Calculated properties

transition-state theory on rev-vdW-DF2//r²SCAN+rVV10 gives the reaction GaCH3* → Ga* + CH3* (decomposition of an adsorbed fragment; the group's CH3 moves to a surface Ge atom that is three or more bonds from its site) bridging neighbouring atoms of two dimers in one row (Ge and Ge) on otherwise clean Ge(001)-2×1 (2.56 nm² cell) (remark: r2SCAN+rVV10 missed its lab check on barriers) a common logarithm of the reaction rate constant over the barrier (s⁻¹) at T = 300 °C of 7.7, a common logarithm of the reaction rate constant over the barrier (s⁻¹) at T = 400 °C of 8.4 and a common logarithm of the reaction rate constant over the barrier (s⁻¹) at T = 500 °C of 8.9.
optB88-vdW//rev-vdW-DF2 predicts that tmeda adsorbed on Al-terminated NiAl(100) (tmeda: tetramethylethylenediamine) (remark: the same calculation in rev-vdW-DF2 missed its lab check on binding energies) has a Gibbs adsorption energy within the harmonic approximation at 200 °C and 10 Pa of -0.27 eV, a Gibbs adsorption energy within the harmonic approximation at 300 °C and 10 Pa of 0.03 eV and a Gibbs adsorption energy within the harmonic approximation at 400 °C and 10 Pa of 0.34 eV.
binary-encounter-Bethe (BEB) theory on G0W0 levels//ωB97X-D3(BJ) predicts that gaseous RuH(CO)3 (name: tricarbonylhydridoruthenium) (remark: not checked against measurements) has a total electron-impact ionization cross section at 10 eV of 0.233 Å², a total electron-impact ionization cross section at 12 eV of 1.15 Å², a total electron-impact ionization cross section at 15 eV of 2.51 Å², a total electron-impact ionization cross section at 20 eV of 5.35 Å², a total electron-impact ionization cross section at 30 eV of 10.0 Å² and a total electron-impact ionization cross section at 50 eV of 14.1 Å².
RPBE//r²SCAN+rVV10 gives the reaction O-H* + O-Si(SiCl3)Cl2* → (O)2Si(SiCl3)Cl* + HCl (later ligand exchange; following O-H* + Si2Cl6 → O-Si(SiCl3)Cl2* + HCl; the grafted Si is bonded to two O and one OH of the surface; SiCl3 = trichlorosilyl) on hydroxylated monoclinic HfO2(001), with 7.6 bridging OH per nm² (1.06 nm² supercell) (remark: not checked against measurements) a reaction energy to the separated products of 0.71 eV and an E_rxn to the separated products, at the best site found of -0.17 eV.
DFT (r2SCAN) gives the 11 non-hydroxyl O atoms (those within 4 Å of the defect) at interstitial H (charge +1; as a hydroxyl; nearest metals Zn at 2.4 Å, Zn at 2.4 Å, In at 2.5 Å, In at 2.6 Å and In at 2.7 Å) in amorphous In-Ga-Zn oxide (In:Ga:Zn = 2:1:3) (remark: not checked against measurements; a learned potential made the glass; without the cell's charged background, about 0.2 eV higher per unit of positive charge) an average O 1s XPS binding-energy shift (initial-state approximation, referenced to the same atoms without the defect) of 0.13 eV.
DFT (r2SCAN) gives an O atom (bonded to 2 In and 2 Zn at 1.91 to 2.26 Å) in amorphous In-Zn oxide (In:Zn = 2:1) (defect-free, quenched sample 3) (remark: such values missed their lab check; a learned potential made the glass) a C_Q(¹⁷O) of 2.06 MHz and a quadrupolar asymmetry of 0.32.
DFT (r2SCAN) predicts that an O atom (bonded to 2 Ga; to 3 Ga without the defect; 3.10 Å from the defect) at interstitial H (charge -1; as H on metal; nearest metals Ga at 1.6 Å, Zn at 2.1 Å, Ga at 2.3 Å, Ga at 2.9 Å and Ga at 3.1 Å) in amorphous Ga-Zn oxide (Ga:Zn = 2:1) (remark: such values missed their lab check; a learned potential made the glass; usually not the lowest form at this charge; includes a lasting rearrangement of the glass) has a C_Q(¹⁷O) of 5.24 MHz and a quadrupolar asymmetry of 0.88.
DFT-LDA gives Zn/Ti co-substituted wurtzite AlN with cation-site fractions of 16.7% Zn and 16.7% Ti (biaxially strained (+3%) (0001) film, single Al32Zn8Ti8N48 SQS, coherent polarization reversal through the layered hexagonal phase) (remark: not checked against measurements) an activation barrier for ferroelectric switching of 110.1 meV per formula unit and a ΔE between final and initial polarization states, E_final − E_initial, with dopants kept on their original sites of -2.7 meV per formula unit.
r²SCAN + one-dimensional multiphonon theory with HSE06 coupling predicts that the point defect Ge(Zn) in zincblende zinc monosulfide (μ_tot(q = +2) = 0 μB, μ_tot(q = +1) = 1 μB) (remark: other routes probably dominate; depends on where the coupling is taken; such values missed their lab check badly, and real capture can be far faster) has a direct nonradiative multiphonon hole capture cross section at T = 300 K, initial charge state +1 of 1e-20 cm².
r²SCAN+rVV10 predicts that layered hexagonal AlN alloyed with Sr and Hf (12.5% and 12.5% of the cation sublattice, respectively), flat layers imposed (zero stress, one Al36Sr6Hf6N48 special quasirandom structure (SQS)) has a V per cation of 22.92 Å3 and a unit-cell c/a ratio of 1.222.
DD-r²SCAN gives the (Mg(C) + H(i)) complex in diamond (carbon) (minimum-energy configuration at every charge state) (remark: the spin is unsure) a relaxation volume ΔV_rel of the +1 charge state, Fermi energy at the valence band edge of 13.0 Å3, a relaxation volume ΔV_rel of the +1 charge state, Fermi energy at the conduction band edge of 13.9 Å3, a linear strain dependence of the formation energy under in-plane biaxial tension on (001), defect charge +1, Fermi level pinned at the valence band edge of -681 meV/%, a rate of change of the formation energy with uniaxial-stress tensile strain along [110], q = +1, Fermi energy at the valence band edge, lowest value over orientations of -365 meV/% and a max. dE_f/dε over orientations (uniaxial stress ∥ [110], tensile ε > 0, q = +1, EF = E_VBM) of -309 meV/%.
r²SCAN+rVV10 predicts that lone zirconium atom on a free-standing one-layer 1T-PtSe2 membrane with two Se vacancies, one in each face and as near each other as possible (at the lowest-energy site) (remark: at its deepest site the atom has taken the place of one Pt, which it pushed off; a lower state that displaces an atom of the sheet isn't counted) has a vertical distance from the sheet midplane of 0.24 angstrom, a Bader charge on the Zr atom of 1.91 e, a Zr magnetic moment (Hirshfeld) of 0.00 μB, a total magnetization of 0.0 μB, a nearest-neighbor Zr–Pt distance of 2.39 angstrom and a nearest-neighbor Zr–Se distance of 2.68 angstrom.
rev-vdW-DF2 on r²SCAN+rVV10 geometries predicts that the reaction Ge-Ge + H2 → Ge-H + H-Ge of one molecule with one Ge-Ge bond in amorphous GeSe network (at one representative 2.72 Å bond, attacked Ge coordinated to 2 Se and 1 Ge, leaving Ge coordinated to 2 Se and 2 Ge at 114°, 115° and 127° to that bond) (remark: not checked against measurements; a learned potential made the glass) has an energy of the pre-reaction complex relative to the gas-phase molecule and the bare glass of 0.04 eV.
DFT (r2SCAN) gives a Ga atom (bonded to 4 O; 2.67 Å from the defect) at an O vacancy holding two H (charge 0; as two H on metals; the missing O was bonded to 2 Ga and 1 Zn; nearest metals Ga at 1.7 Å, Ga at 1.9 Å, Zn at 2.0 Å, Ga at 3.0 Å and Ga at 3.2 Å) in gallium zinc oxide (amorphous, 5 Ga per 1 Zn) (remark: such values missed their lab check; a learned potential made the glass) a nuclear quadrupole coupling constant C_Q of ⁷¹Ga of 17.4 MHz and a quadrupolar asymmetry of 0.43.
rev-vdW-DF2 gives the band of the symmetric N-H stretch of weakly hydrogen-bonded NH2 bonded to Si (2 modes per cell) at the reacting site after the step N-MoF5* + NH3 → N-MoF4(NH2)* + HF (earlier: MoF6 binds at N-H and loses F as HF; one surface proton had also moved) on (0001) surface of β-Si3N4 bearing 6.0 NH2 and 6.0 NH per square nanometer (cell area 1.5 nm²) (remark: not checked against measurements; the product may have lower forms) an absolute IR intensity A per cell (E-field perpendicular to the surface) of 7.2 km/mol.
DD-RSH-CAM predicts that B on Se's site in zinc-blende ZnSe (space group F-43m) has a r_min(B–Se), charge state q = +3 of 1.98 angstrom and a displacement of B from the lattice site in charge state +3 of 2.38 angstrom.
PBEsol ΔSCF on r²SCAN+rVV10 geometries predicts that a surface Si atom (bonded to H and 3 Si; 1.3 Å below the adsorbate-free surface's top heavy atom) beside reacted acetylacetone (enol) (split into C5H7O2 (on Si) and H (on Si)) on (2×2) adatom and rest-atom reconstruction of bare Si(111) (0.65 nm⁻² coverage) (remark: the real surface's full reconstruction is left out; other products may be lower) has an EB(Si 2p3/2) (adsorbate-free surface E_vac = 0, calibrated to one experimental line) of 104.20 eV and a Si 2p3/2 binding energy shift relative to the substrate peak of -0.03 eV.
r²SCAN+rVV10 gives a lone P adatom on the bare (001) facet of tetragonal W2N (isotypic with β-Mo2N) (remark: not checked against measurements; the slab's magnetism may be an artefact; the surface is metastable, as it has a lower form) an adatom adsorption energy, E_ads = E(slab+atom) − E(slab) − E(atom) of -6.125 eV.
ωB97M-V/C-PCM//B3LYP-D4 predicts that acid hydrolysis of the Si–O bond in SiF3-OHf(OH)3 (hafnium silicate cluster model) with H3O⁺ in aqueous solution (explicit solvation by 3 further H2O, 1 mol dm⁻³ etchant, by an associative mechanism) (remark: this method missed its lab check; the change with temperature is unreliable; the metal has fewer neighbors than in many solids, so may react far more easily than its film; the metal may hold too few waters; forms with a further bridge, which can be much lower, were left out) has a log10 of the per-bond transition state theory rate in s⁻¹ at 80 °C in 1 M etchant of 3.8 and a log10 of the per-bond transition state theory rate in s⁻¹ at 160 °C in 1 M etchant of 5.3.
DFT (r2SCAN) predicts that the (F(N) + Li(Ga)) complex in wurtzite gallium mononitride (charge 0, Cs symmetry, local vibrational mode: the 4th highest of 6, in a phonon gap) (remark: its lab check passed, but had no case like this) has a harmonic frequency shift on replacing the defect's ⁷Li with ⁶Li of 7.7 cm⁻¹.
r²SCAN+rVV10//rev-vdW-DF2 predicts that the surface reaction Al(C2H5)3(ads) → Al(C2H5)2(ads) + C2H5(ads) on Al/Rh-terminated RhAl(110) with preadsorbed Rh at a coverage of 15.8 nm⁻² (surface cell area 1.01 nm²) (remark: the same calculation in rev-vdW-DF2 missed its lab check on clean surfaces' barriers) has an ETS relative to the gas-phase reactant of -3.40 eV and a change in transition-state energy from the clean surface, with both energies relative to the gas of -1.56 eV.
rev-vdW-DF2//r²SCAN+rVV10 gives the reaction NH3(g) → NH2* + H* (dissociative adsorption; NH2 goes to the Ga atom and H to the N atom) at two bonded surface atoms (bare Ga and bare N) on clean GaN(10-10), with one Mg atom in the nearest like top site that isn't bonded to the site (1.32 nm² cell) (remark: r2SCAN+rVV10 missed its lab check on barriers; the adsorbed state is at another site) an activation energy with respect to the adsorbed reactant of 0.91 eV.
LC-ωPBE-D3(BJ)/SMD//B3LYP-D4 predicts that the solution-phase reaction NH2OH + SiH(GeH3)3 → Si(GeH3)3(ONH2) + H2 (solvent: water) (1 M undissociated species in pure water, implicit solvent only) (remark: checked against only a few measurements) has a reaction free energy at 25 °C of -26.7 kJ/mol.
ωB97M-V/SMD//B3LYP-D4 gives the third transition state in the aqueous cleavage of the Si-Si bond of SiH3-SiH3 (a cluster model of silicon) by NH2O⁻ (3 further explicit waters, etchant at 1 mol/L, associative path; at this point: H transfer) an IAO atomic charge at the Si centre of 0.98 e and an IAO charge on the leaving Si of -0.06 e.
DFT (r2SCAN) predicts that interstitial H near the interface of amorphous Al2O3 on amorphous SiO2 (0.7 Å into the amorphous SiO2 from interface 1, bonded to 1 O at charge +1, bonded to 2 Al at charge -1) (remark: one site in one model; its depth differs with its charge; the same calculation in HSE06 missed its lab check) has an effective Hubbard correlation energy U of the defect at charge 0 of -3.01 eV.
DFT (r2SCAN) predicts that a single interstitial Ir atom in a-GeSe (q = 0, cell-to-cell mean) (remark: a learned potential made the glass; charge or spin leaves the guest in some cells) has a Bader charge of Ir at the start of migration of -0.43 e, a M_tot (initial state of migration) of 1 μB, a distance from Ir to its nearest atom at the start of migration of 2.38 angstrom and a strain energy of the amorphous host at the initial state of the hop of 2.16 eV.
ωB97M-V//ωB97X-D3(BJ) gives the formation of OsO3(SiH2ClO)Cl from OsO4 and SiH2Cl2 via gas-phase addition an Eckart tunnelling correction κ for the highest-energy TS at 100 °C of 1, an Eckart tunnelling correction κ for the highest-energy TS at 200 °C of 1, an Eckart tunnelling correction κ for the highest-energy TS at 300 °C of 1 and an Eckart tunnelling correction κ for the highest-energy TS at 400 °C of 1.
LC-ωPBE-D3(BJ)/SMD//B3LYP-D4 predicts that F⁻ attack on a Si(GeH3)(OH)2-GeH3 cluster representing SiGe with Si–Ge bond rupture in aqueous medium (explicit solvation by 2 further H2O, 1 mol dm⁻³ etchant, by an associative mechanism) (remark: this method missed its lab check; the change with temperature is unreliable; ωB97M-V's barriers for Ge and SiGe are far above those from measured etch rates) has a log10 of the per-bond transition state theory rate in s⁻¹ at 80 °C in 1 M etchant of 6.4.
hybrid DFT (HSE06) gives the (Zr(La) + Va(O)) complex in hexagonal lanthanum sesquioxide (charge -2, spin 3/2, on the O site with 4 La at a mean 2.39 Å, about C3v symmetry, nucleus: O with 5 La at 2.44 to 2.80 Å, 5.24 Å from the atom with the most spin, mean of 3 alike) an oxygen-17 hyperfine interaction tensor eigenvalue closest to zero of 0.80 MHz, a ¹⁷O A-tensor eigenvalue of intermediate magnitude of 0.88 MHz, a ¹⁷O A-tensor eigenvalue of largest magnitude of 1.29 MHz and a core-polarization contribution to the ¹⁷O isotropic hyperfine coupling constant of -0.18 MHz.
LAK on r²SCAN geometries predicts that an O atom (bonded to 3 In and 1 Ga; 3.51 Å from the defect) at interstitial H (charge +1; as a hydroxyl; nearest metals In at 2.5 Å, In at 2.5 Å, In at 2.6 Å, In at 2.9 Å and Ga at 3.0 Å) in indium gallium oxide (amorphous, 2 In per 1 Ga) (remark: such values missed their lab check; a learned potential made the glass) has a C_Q(¹⁷O) of 3.29 MHz.
ωB97M-V//ωB97X-D3(BJ) gives the gas-phase dissociative ionization e⁻ + ZrPh(OMe)3 → Zr(OMe)3 + Ph⁺ + 2 e⁻ (remark: not checked against measurements) a thermodynamic threshold (T = 0 K) of 11.61 eV.
harmonic transition-state theory on optB88-vdW//rev-vdW-DF2 predicts that the dissociation of adsorbed SiIOH into adsorbed OH and SiI on the Si-terminated (112) surface of tetragonal MoSi2 (remark: the same calculation in rev-vdW-DF2 missed its lab check on barriers) has a log10 of the forward rate coefficient in s⁻¹ at 200 °C of 8.2, a log10 of the forward rate coefficient in s⁻¹ at 300 °C of 8.9 and a log10 of the forward rate coefficient in s⁻¹ at 400 °C of 9.5.